First-principles data

compound & symmetry & theory & result \\
\hline
Co₂Ni₉Ir & P4/mmm, #123 & r²SCAN & Co 3d contribution to N(E_F) in states per eV per Co atom 1.10; Ni 3d contribution to N(E_F) in states per eV per Ni atom 1.02; Ir 5d contribution to N(E_F) in states per eV per Ir atom 1.00 \\
Pd₂AuSi₄ & R3̄m, #166 & r²SCAN & Pd 4d contribution to N(E_F) in states per eV per Pd atom 0.13; Au 5d contribution to N(E_F) in states per eV per Au atom 0.11; Si 3p contribution to N(E_F) in states per eV per Si atom 0.30 \\
HfTiN & P3m1, #156 & r²SCAN & Hf 5d contribution to N(E_F) in states per eV per Hf atom 0.86; Ti 3d contribution to N(E_F) in states per eV per Ti atom 1.27; N 2p contribution to N(E_F) in states per eV per N atom 0.13 \\
Sr2Pt3CuGe4 & P-4m2 & r²SCAN & Sr 4d contribution to N(E_F) in states per eV per Sr atom 0.40; Pt 5d contribution to N(E_F) in states per eV per Pt atom 0.28; Cu 3d contribution to N(E_F) in states per eV per Cu atom 0.15; Ge 4s contribution to N(E_F) in states per eV per Ge atom 0.047; Ge 4p contribution to N(E_F) in states per eV per Ge atom 0.45 \\
TiMo₃B₄ & Amm2, #38 & r²SCAN & Ti 3d contribution to N(E_F) in states per eV per Ti atom 0.63; Mo 4d contribution to N(E_F) in states per eV per Mo atom 0.83; B 2p contribution to N(E_F) in states per eV per B atom 0.10 \\
Y₂TiInN & P4/mmm, #123 & r²SCAN & Y 4d contribution to N(E_F) in states per eV per Y atom 0.49; Ti 3d contribution to N(E_F) in states per eV per Ti atom 0.58; In 5s contribution to N(E_F) in states per eV per In atom 0.006; In 5p contribution to N(E_F) in states per eV per In atom 0.11; N 2p contribution to N(E_F) in states per eV per N atom 0.018 \\
B₄C (boron carbide) & P1, #1 & r²SCAN & B 2p contribution to N(E_F) in states per eV per B atom 0.036; C 2p contribution to N(E_F) in states per eV per C atom 0.24 \\
VPdSi & Pnma & r²SCAN & V 3d contribution to N(E_F) in states per eV per V atom 0.19; Pd 4d contribution to N(E_F) in states per eV per Pd atom 0.042; Si 3p contribution to N(E_F) in states per eV per Si atom 0.040 \\
FeCo₃P₄ & Pm, #6 & r²SCAN & Fe 3d contribution to N(E_F) in states per eV per Fe atom 0.52; Co 3d contribution to N(E_F) in states per eV per Co atom 0.50; P 3p contribution to N(E_F) in states per eV per P atom 0.13 \\
ScMnRu₂C & P4/mmm, #123 & r²SCAN & Sc 3d contribution to N(E_F) in states per eV per Sc atom 0.12; Mn 3d contribution to N(E_F) in states per eV per Mn atom 0.43; Ru 4d contribution to N(E_F) in states per eV per Ru atom 0.61; C 2p contribution to N(E_F) in states per eV per C atom 0.080 \\
Sb₂Se & P2/m, #10 & r²SCAN+rVV10 & Sb 5s contribution to N(E_F) in states per eV per Sb atom 0.048; Sb 5p contribution to N(E_F) in states per eV per Sb atom 0.36; Se 4p contribution to N(E_F) in states per eV per Se atom 0.20 \\
Ba₃Ti₂TaO₉ & P3̄m1, #164 & r²SCAN+U & Ba 5d contribution to N(E_F) in states per eV per Ba atom 0.015; Ti 3d contribution to N(E_F) in states per eV per Ti atom 0.85; Ta 5d contribution to N(E_F) in states per eV per Ta atom 0.15; O 2p contribution to N(E_F) in states per eV per O atom 0.021 \\
Sc₂Rh & Fd3̄m, #227 & r²SCAN & Sc 3d contribution to N(E_F) in states per eV per Sc atom 1.11; Rh 4d contribution to N(E_F) in states per eV per Rh atom 0.18 \\
YSc2Sb & Cmcm & r²SCAN+rVV10 & Y 4d contribution to N(E_F) in states per eV per Y atom 0.71; Sc 3d contribution to N(E_F) in states per eV per Sc atom 1.14; Sb 5s contribution to N(E_F) in states per eV per Sb atom 0.008; Sb 5p contribution to N(E_F) in states per eV per Sb atom 0.079 \\
Ag₃As (silver arsenide) & Pm3̄m, #221 & r²SCAN & Ag 4d contribution to N(E_F) in states per eV per Ag atom 0.062; As 4s contribution to N(E_F) in states per eV per As atom 0.025; As 4p contribution to N(E_F) in states per eV per As atom 0.67 \\
ordered Ba₀.₅Ca₀.₅Au₂In & R3̄m, #166 & r²SCAN & Ba 5d contribution to N(E_F) in states per eV per Ba atom 0.57; Ca 3d contribution to N(E_F) in states per eV per Ca atom 0.30; Au 5d contribution to N(E_F) in states per eV per Au atom 0.076; In 5s contribution to N(E_F) in states per eV per In atom 0.071; In 5p contribution to N(E_F) in states per eV per In atom 0.87 \\